Q: What does binary-encounter-Bethe (BEB) theory on G0W0 levels//ωB97X-D3(BJ) give for gaseous AcOH (name: acetic acid) (remark: this method missed its lab check)?
A: The maximum total electron ionization cross section σ_max is 8.04 Å².

Q: What does HSE06 on r2SCAN geometries give for a Ga atom (bonded to 4 O; 3.54 Å from the defect) at an O vacancy holding one H (charge -1; as H on metal; the missing O was bonded to 2 Ga and 1 Zn; nearest metals Zn at 1.7 Å, Ga at 1.7 Å, Ga at 2.1 Å, Zn at 3.4 Å and Ga at 3.5 Å) in amorphous ternary oxide containing gallium and zinc in a mole ratio of 1 to 1 (remark: such values missed their lab check; a learned potential made the glass; metals trap two of the electrons)?
A: The ⁷¹Ga quadrupole coupling constant (C_Q) is -22.7 MHz.

Task: estimate the HSE06 ΔSCF on r2SCAN geometries result for an O atom (neighbours Ga at 1.88 Å (which has 5 O), Ga at 2.00 Å (5 O), In at 2.17 Å (6 O)) in amorphous In-Ga-Zn oxide (In:Ga:Zn = 3:1:1) (defect-free, quenched sample 5) (remark: not checked against measurements; a learned potential made the glass).
Answer: O 1s core-level shift (CLS) from the mean O binding energy in the pristine film -0.04 eV

Task: estimate the LAK ΔSCF on r2SCAN geometries result for a Ga atom (neighbours O at 1.84, 1.87 and 1.87 Å; H at 1.67 Å; nearest metal Ga at 2.98 Å; 1.67 Å from the defect) at an O vacancy holding one H (charge +1; as H on metal; the missing O was bonded to 3 Ga; nearest metals Ga at 1.7 Å, Ga at 2.0 Å, Ga at 2.3 Å, Ga at 3.3 Å and In at 3.5 Å) in amorphous In-Ga oxide (In:Ga = 1:1) (remark: not checked against measurements; a learned potential made the glass; without the cell's charged background, about 0.2 eV higher per unit of positive charge).
Answer: Ga 2p core-level shift (CLS) from the mean Ga binding energy in the pristine film 0.21 eV